Calculated properties

trigonal Bi$_2$Sn$_4$Cu$_5$Au (P3m1, #156), point defect Si$_{\mathrm{Bi}}$ (next to 6 Cu), site fraction 1/6 by HSE06 => substitution energy E$_{sub}$ 0.64 eV
hexagonal Al$_3$Ta$_4$ (P6/mmm, #191), point defect Hf$_{\mathrm{Ta}}$ (8-fold site), site fraction 1/16 by mBEEF (remark: doubtful: it includes the strain energy of another functional's geometry) => substitution energy E$_{sub}$ -0.10 eV
Mo4Se5Te3 (P1), P substituting for Te (site 1 of 3), 1 in 6 by HSE06+D3(BJ) (remark: doubtful: it includes the strain energy of another functional's geometry) => substitution energy E$_{sub}$ 0.70 eV
chalcopyrite MgSiAs$_2$, point defect Rh$_{\mathrm{Mg}}$, site fraction 1/16 by r²SCAN => substitution energy E$_{sub}$ 2.26 eV
BaLaCuS3 (Pnma), Cd substituting for Cu, 1 in 8 by HSE06 => substitution energy E$_{sub}$ 1.37 eV
HfMoN2 (P312), Bi substituting for Mo (site 3 of 3), 1 in 9 by PET-MAD-S 1.6 (machine-learned potential) => substitution energy E$_{sub}$ 5.19 eV
WMoSe2Te2 (Pmm2), I substituting for Te (next to 3 W), 1 in 8 by r2SCAN+D3(BJ) => substitution energy E$_{sub}$ 0.98 eV
orthorhombic CdCu$_2$Yb$_5$ (Fmmm, #69), point defect Hf$_{\mathrm{Yb}}$ (3-fold site), site fraction 1/20 by AM05 (remark: doubtful: it includes the strain energy of another functional's geometry) => substitution energy E$_{sub}$ 1.51 eV
monoclinic Cu$_6$BaSeTe$_6$ (P2, #3), point defect I$_{\mathrm{Te}}$ (site 2 of 4), site fraction 1/12 by r2SCAN+SOC (remark: doubtful: it includes the strain energy of another functional's geometry) => substitution energy E$_{sub}$ -0.32 eV
Sc4PtZn2Ga (R-3m), Hf substituting for Sc (8-fold site), 1 in 16 by r2SCAN-L (remark: doubtful: it includes the strain energy of another functional's geometry) => substitution energy E$_{sub}$ 0.55 eV
CaPdF4 (I4/mcm), Sr substituting for Ca, 1 in 4 by r²SCAN => substitution energy E$_{sub}$ -0.04 eV
orthorhombic PdNa$_2$S$_2$ (Cmc2$_1$, #36), point defect Pb$_{\mathrm{Na}}$ (7-fold site), site fraction 1/12 by AM05 (remark: doubtful: it includes the strain energy of another functional's geometry) => substitution energy E$_{sub}$ 1.78 eV